Simulation summary

r²SCAN+rVV10//rev-vdW-DF2 predicts that the elementary step MoOBr* + * → MoO* + Br* on Mo₅Si₃(110) with Si termination (remark: the same calculation in rev-vdW-DF2 missed its lab check; the barrier may be too low, as DFT didn't follow the whole path) has an activation energy from the adsorbed reactant of 1.36 eV.
RPBE//rev-vdW-DF2 gives the decomposition of *Rh(CH₂CHCH₂)(CO)₂ to *Rh(CO)₂ and *CH₂CHCH₂ on NH-modified Rh(211) (NH coverage 7.5 nm⁻²) (supercell area of 1.07 nm²) (remark: the layer rearranges into a higher form than its reference, and a lower one may exist) an activation energy from the adsorbed reactant of 0.31 eV and a transition-state energy relative to the gas-phase reactant of 0.30 eV.
rev-vdW-DF2 gives the reaction Ru(Me-amd)2(CO)2* → Ru(Me-amd)2(CO)* + CO* on Ru(0001) precovered with 15.7 Zn per nm² (1.59 nm² cell, Me-amd: N,N'-dimethylacetamidinate) (remark: this method missed its lab check on clean surfaces' barriers) an activation energy from the adsorbed reactant of 1.18 eV and a transition-state energy relative to the gas-phase reactant of 0.60 eV.
RPBE//rev-vdW-DF2 gives the reaction SiH3N(CH3)2* → SiH2N(CH3)2* + H* on Si-terminated Mo3Si(110) precovered with 3.7 PF3 per nm² (1.35 nm² cell) (remark: the layer rearranges into a higher form than its reference, and a lower one may exist; the reactant is unbound in this method, so this means little) an activation energy from the adsorbed reactant of 0.12 eV.
rev-vdW-DF2 predicts that the decomposition of *HCOOH to *HCO and *OH on CO-modified Mo(110) (CO coverage 10.7 nm⁻²) (supercell area of 1.12 nm²) (remark: this method missed its lab check on clean surfaces' barriers; the barrier may be too high, as the path starts above the reactants' lowest state) has an activation energy from the adsorbed reactant of 0.79 eV, an activation energy of the reverse reaction from the separately adsorbed products of 1.78 eV and a ΔETS relative to the clean surface (gas-phase reference for both) of 1.51 eV.
r²SCAN+rVV10//rev-vdW-DF2 gives the reaction Ru(C6H6)(chd)* → Ru(cyclo[CH2CHCHCHCHCH])(C6H6)* + H* on Al-terminated RuAl(100) precovered with 6.2 CH3 per nm² (1.61 nm² cell, chd: 1,3-cyclohexadiene) (remark: the same calculation in rev-vdW-DF2 missed its lab check on clean surfaces' barriers) an activation energy from the adsorbed reactant of 0.89 eV and a ΔETS relative to the clean surface (gas-phase reference for both) of -0.29 eV.
r²SCAN+rVV10//rev-vdW-DF2 gives the reaction cyclo[CH(Si)CHCHCHCH]* → (Cp)* + Si* on Ni/Si-terminated NiSi(010) (axes b < a < c) (remark: the same calculation in rev-vdW-DF2 missed its lab check) an activation energy from the adsorbed reactant of 0.60 eV.
optB88-vdW//rev-vdW-DF2 gives the surface reaction Al(CH₃CH(CH₂)CH₃)Cl₂(ads) → Al(CH₃CH(CH₂)CH₃)Cl(ads) + Cl(ads) on aluminum-terminated Ni₂Al₃(101̄1) (remark: the same calculation in rev-vdW-DF2 missed its lab check) an activation energy from the adsorbed reactant of 0.40 eV and a transition-state energy relative to the gas-phase reactant of -2.23 eV.
optB88-vdW//rev-vdW-DF2 predicts that the reaction AlH2(N(CH3)3)* → AlH(N(CH3)3)* + H* on Al/Cu-terminated θ-CuAl2(101) (remark: the same calculation in rev-vdW-DF2 missed its lab check) has an activation energy from the adsorbed reactant of 0.21 eV.
r²SCAN+rVV10//rev-vdW-DF2 predicts that the reaction CoH(PF3)4* → Co(PF3)4* + H* on Si-terminated CoSi2(111) precovered with 8.1 H per nm² (1.49 nm² cell) (remark: the same calculation in rev-vdW-DF2 missed its lab check on clean surfaces' barriers; the layer has a lower arrangement that the search missed) has an activation energy from the adsorbed reactant of 0.50 eV, a transition-state energy relative to the gas-phase reactant of -0.24 eV and a ΔETS relative to the clean surface (gas-phase reference for both) of -0.59 eV.
rev-vdW-DF2 gives CHCCCHCO* → CHCCCH* + CO* on Ir(100) (remark: this method missed its lab check) an activation energy from the adsorbed reactant of 0.36 eV.
rev-vdW-DF2 gives the CH₃CHC* → CH₂CHC* + H* step on a η2-CuAl(001) slab with Al/Cu termination, Miller indices referred to axes b < c < a (remark: this method missed its lab check; the barrier may be too low, as DFT didn't follow the whole path) an activation energy from the adsorbed reactant of 1.15 eV.
RPBE//rev-vdW-DF2 predicts that the decomposition of SiH₄* into SiH₃* and H* over Si/Ti-terminated TiSi₂(131) in the C54 phase (lattice constants ordered a < b < c) has an activation energy from the adsorbed reactant of 0.06 eV and a transition-state energy relative to the gas-phase reactant of -0.37 eV.
optB88-vdW//rev-vdW-DF2 predicts that the reaction WOF₄* → WF₄* + O* on Si-terminated tetragonal WSi₂(112) precovered with 3.2 N(CH₃)₂ per nm² (supercell area of 1.24 nm²) (remark: the same calculation in rev-vdW-DF2 missed its lab check on clean surfaces' barriers; the barrier may be too high, as the path starts above the reactants' lowest state; the surface itself rearranges; a lower path, on which other bonds change too, may exist; only an estimate, as no saddle converged; further bonds break past the saddle) has an activation energy from the adsorbed reactant of 0.85 eV.
RPBE//rev-vdW-DF2 predicts that the surface reaction TaI₅* → TaI₄* + I* on silicon-terminated TaSi₂(101̄2) precovered with 3.9 N(CH₃)₂/nm² (supercell area of 1.53 nm²) (remark: an adsorbed state may be short-lived; it may split as it lands; the surface itself rearranges) has an activation energy from the adsorbed reactant of 1.52 eV.